Computed values

With PBEsol, we obtain for CuFeTa2O7 in C2 (on the lattice of CuFeV2O7) a mean distance to the nearest neighbour of 1.865 Å and a mean distance from the Ta site to its 4 nearest neighbours of 1.892 Å. With PET-OMat-S (machine-learned potential), we obtain for white tin (Sn) (remark: without LO-TO splitting) a highest zone-center phonon of 114 cm-1. In experiments on it, the highest zone-centre phonon is 132.5 cm⁻¹ (β-Sn, Γ5 mode, neutron scattering). Calculations on SrAl2HfO6 in R32 with SCAN (remark: doubtful: it includes the strain energy of another functional's geometry) yield a formation energy of -3.4 eV/atom. With PBEsol, we obtain for cubic diamond (C) a lattice constant a of 3.558 Å, a density of 3.544 g/cm³ and a mean distance to the nearest neighbour of 1.540 Å. Measurements on it find a = 3.57 Å (diamond, experimental reference value) and a density of 3.514 g/cm³ (diamond, calculated from X-ray cell). With GFN1-xTB (tight binding), we obtain for Ga2AlPAs2 in P3m1 (-0.75% biaxial strain in the (11-20) plane) a volume of 23 Å³/atom. With r2SCAN, we obtain for Sc2InN3 in I4/mmm (remark: doubtful: it includes the strain energy of another functional's geometry) a formation energy of -1.4 eV/atom. Calculations on Ba2TiNbO6 in P4/mmm with PBEsol yield a density of 6.512 g/cm³, a mean distance to the nearest neighbour of 2.165 Å, a lattice constant a of 4.025 Å, a lattice constant c of 8.050 Å and a mean distance from the Ba site to its 12 nearest neighbours of 2.847 Å. Calculations on Al8C3Si3 in Cm (+3% biaxial strain in the (001) plane, other dimensions held) with PBEsol yield a mean distance to the nearest neighbour of 2.148 Å, a shortest distance from Si to its first shell of neighbours of 2.466 Å and a longest distance from Si to its first shell of neighbours of 3.079 Å.